Computed values

crystal; method; remark; result
N diffusion along the Σ11 symmetric tilt grain boundary of fcc Ir with boundary plane (113) and tilt axis [1-10]; RPBE; the same calculation in r2SCAN missed its lab check; "activation energy including any defect formation (along [1-10]) 1.05 eV; activation energy including any defect formation (along [33-2]) 1.32 eV; activation energy in the easiest direction minus the bulk's -0.96 eV; activation energy in the easiest direction minus the bulk's, plus the segregation energy -1.39 eV"
Cl diffusion along the Σ5 (001) twist GB in fcc Rh; RPBE; the same calculation in r2SCAN missed its lab check; "activation energy including any defect formation (along [310]) 1.63 eV; activation energy including any defect formation (along [-130]) 1.65 eV"